According to harmonic transition-state theory on optB88-vdW//rev-vdW-DF2, the reaction Ir(EtCp)(cod)* + H* → Ir(cod)* + EtCpH* on Ir(111) (EtCpH: 1-ethylcyclopentadiene, cod: 1,5-cyclooctadiene) (remark: the same calculation in rev-vdW-DF2 missed its lab check on barriers; the path may rise further; only an estimate, as no saddle converged) has a log10 of the forward rate constant in s⁻¹ (200 °C, per site at unit coverages) of 2.7, a log10 of the forward rate constant in s⁻¹ (300 °C, per site at unit coverages) of 4.2, a log10 of the forward rate constant in s⁻¹ (400 °C, per site at unit coverages) of 5.3 and a log10 of the backward rate constant in s⁻¹ (300 °C, per site at unit coverages) of -15.2.
According to LDA, NaCl-type GaN with zinc substituting for 8.33% of the cations and oxygen for 8.33% of the anions (stress-free, one quasi-random Ga44Zn4N44O4 cell) (remark: the same calculation in r2SCAN+rVV10 missed its lab check) has an energy relative to the wurtzite phase of 798.5 meV per formula unit.
At the r2SCAN level, N_O in amorphous In-Ga oxide (In:Ga = 1:5) (at an O site originally bonded to Ga at 1.89 Å, Ga at 1.93 Å, Ga at 2.06 Å, Ga at 2.28 Å) (remark: a learned potential made the glass; not checked against measurements, and a related check on crystals missed; one site in one model) shows a reaction energy of filling the O vacancy (negative if favourable) (from ½N2, charge 0 when empty and -1 when filled, Fermi level at the conduction band minimum) of -0.08 eV and a reaction energy of filling the O vacancy (negative if favourable) (from ½N2, charge +2 when empty and -1 when filled, Fermi level at the conduction band minimum) of 0.61 eV.
At the HSE06-D3(BJ)//r2SCAN+rVV10 level, the reaction PH3(g) → PH2* + H* (dissociative adsorption) at the two atoms of one dimer (bare Ge and bare Ge) on clean (2×1)-reconstructed Si0.5Ge0.5(001) under −2.0% epitaxial strain, matched to Si (2.36 nm² cell) (remark: not checked against measurements; one random arrangement of the alloy; the adsorbed state is at another site) shows an adsorption energy before reaction (negative if bound) of -1.47 eV.
According to r2SCAN, Ga-substituted Si3Ge (P-4m2, 4.17% of the Si sublattice, dopant concentration 1.5×10²¹ cm⁻³) (ordered alloy, periodic array of neutral dopants, site beside 2 Si and 2 Ge, at the undoped r2SCAN lattice, site symmetry mm2) (remark: not checked against measurements; another form is close in energy, and other methods may prefer it) has a mean nearest-neighbor distance of Ga of 2.404 Å, a shortest nearest-neighbor distance of Ga of 2.389 Å, a longest nearest-neighbor distance of Ga of 2.420 Å, a displacement of Ga from the lattice site of 0.02 Å, a mean nearest-neighbor distance of the replaced atom in the undoped host of 2.379 Å and a mean linear lattice strain if the cell were freed of 0.134 %.
At the r2SCAN with HSE06 band edges level, a silicon interstitial defect (Si(i)) in B3 AlP (remark: a lower state may be missing; a charge may not be stable) shows a transition level above valence band (+2/+1) of 1.41 eV, a transition level below conduction band (+2/+1) of 0.87 eV, a transition level above valence band (+1/0) of 1.60 eV and a transition level below conduction band (+1/0) of 0.68 eV.
At the r2SCAN + spin-orbit coupling level, Nb3 Te4 [P63/m, No. 176] (r2SCAN structure) (remark: without dispersion, so weakly bound layers or chains may lie too far apart) shows a mean Fermi velocity of 2.55 ×10⁵ m/s.
At the transition-state theory on r2SCAN+rVV10 (no better than guessing on published processes) level, the initial uptake of HfCl4 after the inhibitor bis(dimethylamino)dimethylsilane (100 Pa; a full layer wherever it stays) on bare Ru(0001) versus amorphous HfO2 with 6.7 OH per nm² (precursor at 10 Pa) (remark: this method missed its lab check on sticking probabilities; first steps on ideal surfaces, not a film's selectivity; one patch of a glass that a learned potential made; this approach missed its lab check on selectivity; uptake on HfO2 may be too high; uptake on Ru(0001) may be too high) shows a log10 of the uptake rate on Ru(0001) over that on HfO2 (150 °C) of -0.2.
At the r2SCAN ΔSCF on r2SCAN+rVV10 geometries level, an O atom (bonded to C; one of 2 alike) of intact adsorbed CoCp(CO)2 on clean Si(100)-p(2×2) with buckled dimers (coverage 0.85 per nm²) (remark: not checked against measurements; partly dissociated, with a bond stretched by over 18%) shows an initial-state part of the O 1s shift (relative to O bonded to C in gaseous CoCp(CO)2) of 1.23 eV.
According to HSE06 ΔSCF on r2SCAN geometries, antimony substituting for lanthanum (Sb(La)) in hexagonal La2O3 (charge 0, atom: O with 1 Sb at 2.05 Å and 3 La at 2.43 Å, 2.1 Å from the defect) (remark: such values missed their lab check) has a core-level O 1s binding-energy shift (relative to the same site in the perfect crystal) of 0.64 eV and a core-level O 1s binding-energy shift (relative to the mean over O's sites in the perfect crystal) of 0.77 eV.
According to HISS, W on Hf's site in HfZrO4 [Pc] (net spin 1 μB at charge -5 and 0 μB at charge -6) (remark: one charge is never the lowest (negative U); the same atoms are lower as another defect; a lower electronic state was found; an unsure charge correction; the host also self-traps holes; such values missed their lab check) has an emission width at 0 K (hole capture at charge -6) of 0.43 eV.
According to LAK on r2SCAN geometries, an O atom (bonded to 3 In; 2.58 Å from the defect) at interstitial H (charge -1; as a hydroxyl; nearest metals In at 2.6 Å, In at 2.6 Å, In at 2.8 Å, In at 2.9 Å and In at 3.0 Å) in amorphous oxide with a metal composition of In:Ga:Zn = 10:1:1 (remark: such values missed their lab check; a learned potential made the glass; it may ionize in a larger cell; metals trap two of the electrons, and in HSE06 such forms are almost never as stable as charge +1; includes a lasting rearrangement of the glass; the sign means little, as η is near 1) has a quadrupole coupling C_Q of ¹⁷O of -3.92 MHz.
At the r2SCAN-D4//ωB97X-D3(BJ) level, the gas-phase dissociative ionization e⁻ + TaO(OMe) → Ta(OMe)⁺ + O + 2 e⁻ (remark: not checked against measurements; a ground state's spin is unsure) shows a thermochemical threshold energy at 0 K of 14.72 eV.
According to rev-vdW-DF2//r2SCAN+rVV10, the reaction O-H* + Hf(NEtMe)4 → O-Hf(NEtMe)3* + HNEtMe (Hf(NEtMe)4 = tetrakis(ethylmethylamido)hafnium) at a full inhibitor layer of acetic acid (bound by AcOH + OH* → C2H3O2* + H2O; 6.7 per nm²), less one molecule per cell, on non-crystalline HfO2 with 6.7 surface OH groups per square nanometer (1.19 nm² cell) (remark: not checked against measurements; a surface atom is drawn up, over an unknown barrier; one patch of a glass that a learned potential made; the separated products may be too high) has a reaction energy (from the separated reactants to the separated products) of -0.70 eV.
According to rev-vdW-DF2, the reaction Ru(Me-amd)2(CO)2* → Ru(CH3NC(CH3)NCH2)(Me-amd)(CO)2* + H* on Ru(10-15) (Me-amd: N,N'-dimethylacetamidinate) (remark: DFT didn't follow the whole path) has a C-H distance in the transition state (breaking bond) of 1.58 Å, a magnitude of the transition state's imaginary frequency (rigid slab) of 950 cm-1, a net Bader charge on the adsorbate in the transition state of -1.37 e and a zero-point correction to the forward barrier of -0.20 eV.
At the HSE06 on r2SCAN geometries level, an O atom (neighbours In at 2.12 Å (which has 4 O), In at 2.18 Å (5 O), In at 2.27 Å (5 O); 2.49 Å from the defect) with the most spin in its sphere at an O vacancy (charge +1; the missing O was bonded to 3 In and 1 Ga; nearest metals In at 1.5 Å, In at 2.1 Å, In at 2.4 Å, Ga at 2.8 Å and In at 3.6 Å) in InGaZnO4 quenched into the amorphous state at 270 K ps⁻¹ (remark: not checked against measurements; a learned potential made the glass; this form is never the stable one in HSE06) shows an isotropic ¹⁷O hyperfine coupling of -96.0 MHz, a principal ¹⁷O hyperfine value (smallest in size) of -64.0 MHz, a principal ¹⁷O hyperfine value (middle in size) of -65.0 MHz and a principal ¹⁷O hyperfine value (largest in size) of -159 MHz.